With r²SCAN, we obtain for DyHO2 [No. 11] a magnetization M of 1.2 μB/atom. With HSE06, we obtain for AlNaSe2 [No. 122] (+0.8% uniaxial strain along [110]) a calculated minimum direct band gap of 3.682 eV, a mh* (harmonic average over directions) of 0.616 m₀, an energy relative to the unstrained structure of 0.102 meV/atom and a uniaxial tensile stress (negative in compression) of 0.145 GPa. Calculations on ordered Mg0.5Hg0.5S [No. 8] (+2% biaxial strain in the (001) plane) with LDA yield an energy relative to the unstrained structure of 3.345 meV/atom and an average in-plane stress (σxx + σyy)/2 (tensile > 0) of 1.145 GPa. With HSE06, we obtain for FeMoP2Sr [No. 119] (spins 120° spiral) a DOS within ~0.4 eV of EF of 0.273 states/eV per atom and a maximum local spin moment of 2.710 μB. With BEEF-vdW, we obtain for HP1-S2Si (-3.6% uniaxial strain along [001], other dimensions held) (remark: doubtful) an effective mass of electrons of 0.86 m₀. Calculations on ordered Zn0.25Cd0.75Se0.25Te0.75 [No. 160] with PBEsol yield a ΔEf of -0.4 eV atom⁻¹. Calculations on InN2Zr3 [No. 194] (at 16 GPa) with r²SCAN yield a DOS within ~0.4 eV of EF of 0.440 states/eV per atom. Calculations on O6V2Y [No. 162] with PET-OMat-S (machine-learned potential) (remark: without LO-TO splitting) yield a highest-frequency Γ mode without LO–TO splitting of 679 1/cm.